DFT results

We ran PBE on SnSiO4 (Pmn21) (+0.5% biaxial strain in the (001) plane) and found that its mh* (harmonic average over directions) is 1.696 m₀, its strain energy Es is 0.524 meV/atom and its mean in-plane stress (negative in compression) is 1.828 GPa.
We ran PBEsol on trigonal Ga3AlCu4O8 (P-3m1) (remark: doubtful) and found that its mh* (harmonic average over directions) is 1.750 m₀.
We ran PBEsol on tetragonal Sn2LaKO6 (P4/mmm) (+1% strain applied along the [001] axis) (remark: doubtful) and found that its mh* (harmonic average over directions) is 1.993 m₀.
When monoclinic Al3PAs2 (Cc) is calculated with PBE, the mh* (harmonic average over directions) is 0.279 m₀.
When cubic AlLu4LiSe8 (F-43m) is calculated with PBE, the mh* (harmonic average over directions) is 0.383 m₀.
When tetragonal InBa2SbO6 (P4/mmm) is calculated with r²SCAN (remark: doubtful), the mh* (harmonic average over directions) is 0.632 m₀.
We ran r²SCAN on monoclinic HfSi3O8 (P2/m) (with the lattice vectors of GeSi3O8) and found that its mh* (harmonic average over directions) is 1.505 m₀.
We ran PBEsol on monoclinic Pb4SSe2Te (C2/m) (-1% strain applied along the [010] axis) (remark: doubtful: the gap is so narrow that the bands may be inverted) and found that its mh* (harmonic average over directions) is 0.107 m₀.
When spinel nickel orthogermanate ((001) biaxial strain, ε = -0.8%) is calculated with PBEsol, the mh* (harmonic average over directions) is 1.643 m₀, the largest single-site spin moment (m_max) is 1.537 Bohr magnetons, the strain energy Es is 1.318 meV/atom and the mean in-plane stress (negative in compression) is -2.453 GPa. In experiments on unstrained Ni2GeO4 (cubic, Fd-3m), the ordered moment is 2.2 μB (for Ni, 4.2 K).
When trigonal Al3Ga3P2As4 (P3m1) (+1.12% shear deformation between [1-100] and [0001]) is calculated with GLLB-SC, the mh* (harmonic average over directions) is 0.241 m₀.
We ran WC on cubic LaAlO3 (Pm-3m) (+1.12% shear strain between [001] and [110]) and found that its mh* (harmonic average over directions) is 0.893 m₀, its strain energy Es is 0.695 meV/atom and its shearing stress (τ) is 1.834 GPa.
When ilmenite-type ZnGeO3 (R-3) (at 4.5 GPa) is calculated with GLLB-SC, the mh* (harmonic average over directions) is 2.133 m₀.
We ran LDA on monoclinic ordered GeS0.25Se1.75 (C2) and found that its mh* (harmonic average over directions) is 0.361 m₀.
We ran PBE on CuPt-ordered Ga0.5Al0.5As and found that its mh* (harmonic average over directions) is 0.142 m₀.
We ran GLLB-SC on monoclinic Si2GeO6 (C2) (+0.75% strain applied along the [100] axis) (remark: doubtful) and found that its mh* (harmonic average over directions) is 4.098 m₀.
When tetragonal tungsten triselenide (WSe3) (P4/ncc) ((001) biaxial strain, ε = -1.5%) is calculated with GFN1-xTB (tight binding) (remark: doubtful: it relaxed to a cell whose proportions differ from the given one's by over 8%), the mh* (harmonic average over directions) is 1.037 m₀, the strain energy Es is 3.929 meV/atom and the mean in-plane stress (negative in compression) is -1.589 GPa.
When trigonal Zn2CdS3 (P3m1) (-2.4% strain applied along the [1-100] axis) is calculated with TPSS, the mh* (harmonic average over directions) is 0.535 m₀, the strain energy Es is 3.740 meV/atom and the σ_uniaxial (tensile > 0) is -1.586 GPa.
When orthorhombic SnSi5 (Imm2) (at 1 GPa) is calculated with PBEsol (remark: doubtful: the gap is so narrow that the bands may be inverted), the mh* (harmonic average over directions) is 0.192 m₀.
When trigonal GeSi5C5Sn (P3) is calculated with PBE, the mh* (harmonic average over directions) is 0.567 m₀.
We ran r²SCAN on Sr2BiNbO6 (Amm2) and found that its mh* (harmonic average over directions) is 1.526 m₀.
When tetragonal AgSrSH (P4/nmm) (with the lattice vectors of SrAgSF) is calculated with r²SCAN (remark: doubtful), the mh* (harmonic average over directions) is 1.051 m₀.
We ran PBEsol on monoclinic TiLa2CaO6 (P21/c) (remark: doubtful) and found that its mh* (harmonic average over directions) is 3.158 m₀.
When alpha-caesium tin bromide is calculated with TASK, the mh* (harmonic average over directions) is 0.097 m₀.
We ran r²SCAN on monoclinic ordered GeSe0.5Te0.5 (Cm) ((010) biaxial strain, ε = +2%) and found that its mh* (harmonic average over directions) is 0.248 m₀, its strain energy Es is 3.790 meV/atom and its mean in-plane stress (negative in compression) is 1.244 GPa.